| compound | symmetry | system | theory | remark | result |
|---|---|---|---|---|---|
| CoNi3Al3 | Imm2 | (100) surface, 6.6 Å film | rMS-RPBEl | - | net moment 0.30 μB/atom |
| Al2IrCr | #225 | - | PBEsol | - | bulk modulus 188 GPa |
| Sn3Au3K (100) | #59 | 7.0 Å thick layer | PBEsol | doubtful: the k-mesh, or the interpolation on it, may be too coarse | density of states within about 0.2 eV of the Fermi level 0.370 states/eV per atom |
| SrMg2PtGa | - | (100) film, about 9 Å thick, with Si for the outermost Ga | r2SCAN | doubtful | density of states within about 0.2 eV of the Fermi level 0.562 states/eV per atom |
| D03 AlFe3 | - | gold substitutional on iron (Au_Fe) (next to 8 Fe), 1/24 substitution | r2SCAN | - | density of states within about 0.4 eV of the Fermi level 0.774 states/eV per atom; spin polarisation near the Fermi level -55.96 %; largest spin moment on one atom 2.688 μB |
| Cu2GeS3 | #44 | boron substitutional on germanium (B_Ge), 1/5 substitution | r2SCAN+SOC | doubtful: it includes the strain energy of another functional's geometry | substitution energy 0.00 eV |
| CuPt4Se8 | #166 | neutral platinum interstitial (Pt_i), 26-atom cell, μi = μi(pure element) | r2SCAN+SOC | doubtful: it includes the strain energy of another functional's geometry | defect formation energy 0.83 eV |
| Sr2P2O7 | C2/m | Sn substituting for P, 25% Sn | DD-r2SCANH | - | calculated widest gap near the Fermi level 4.156 eV; calculated gap between filled and empty levels 2.890 eV; net spin moment of the cell 1 μB; largest spin moment on one atom 0.726 μB |